Q: What does hybrid DFT (HSE06) give for Ca on Ga's site in wurtzite GaN (P63mc) (charge 0, spin 1/2, about Cs symmetry, nucleus: Ga with 4 N at 1.94 to 1.96 Å, 3.4 Å from the atom with the most spin, mean of 2 alike) (remark: the sign means little, as η is near 1)?
A: The nuclear quadrupole coupling constant (NQCC) of gallium-69 is -5.27 MHz and the asymmetry parameter η is 0.97.

Task: estimate the PBEsol on HSE06 geometries result for a complex of interstitial Li and a Fe-on-Ga substitution (Liᵢ–Fe_Ga) in monoclinic Ga₂O₃ (charge +1, spin 5/2, on the Ga site with 6 O at a mean 2.00 Å, about C1 symmetry, nucleus: Ga with 4 O at 1.83 to 1.86 Å, 3.3 Å from the atom with the most spin).
Answer: nuclear quadrupole coupling constant (NQCC) of gallium-69 13.0 MHz and net spin within the atom's Voronoi cell 0.010 electrons

Task: estimate the hybrid DFT (HSE06) result for a complex of a Ta-on-Zr substitution and a Ga-on-Zr substitution (Ta_Zr–Ga_Zr) in baddeleyite (O₂Zr) (charge +1, spin 1/2, about C1 symmetry, nucleus: Ga with 6 O at 1.91 to 2.15 Å, part of the defect, 2.15 Å from the atom with the most spin) (remark: a lower, rearranged state exists).
Answer: nuclear quadrupole coupling constant (NQCC) of gallium-69 21.9 MHz, asymmetry parameter η 0.80, net spin within the atom's Voronoi cell -0.007 electrons, spin-up minus spin-down s occupation in the atom's PAW sphere -0.003 electrons, p-orbital spin population in the atom's PAW sphere -0.005 electrons and Nd↑ − Nd↓ in the atom's PAW sphere -0.001 electrons

Q: What does r2SCAN on HSE06 geometries give for a complex of a Ga monovacancy and a W-on-In substitution (V_Ga–W_In) in monoclinic GaInO₄Zn (P2/m) (Ga and Zn ordered in rows, charge -1, spin 1/2, on the In site with 6 O at a mean 2.19 Å, about C1 symmetry, nucleus: Ga with 5 O at 1.85 to 2.15 Å, 3.67 Å from the atom with the most spin) (remark: sensitive to the k-mesh)?
A: The nuclear quadrupole coupling constant (NQCC) of gallium-69 is 17.1 MHz and the net spin within the atom's Voronoi cell is 0.002 electrons.

Q: What does hybrid DFT (HSE06) give for C on O's site next to Ga on In's site in bixbyite In2O3 (Ia-3) (charge +3, spin 1/2, on the In site with 6 O at a mean 2.19 Å, about C1 symmetry, nucleus: Ga with 3 O at 1.85 to 1.86 Å and 1 C at 1.91 Å, part of the defect, 3.31 Å from the atom with the most spin) (remark: probably depends on the cell's size)?
A: The nuclear quadrupole coupling constant (NQCC) of gallium-69 is 37.9 MHz, the asymmetry parameter η is 0.64, the net spin within the atom's Voronoi cell is 0.032 electrons, the spin-up minus spin-down s occupation in the atom's PAW sphere is 0.001 electrons, the p-orbital spin population in the atom's PAW sphere is 0.007 electrons and the Nd↑ − Nd↓ in the atom's PAW sphere is 0.002 electrons.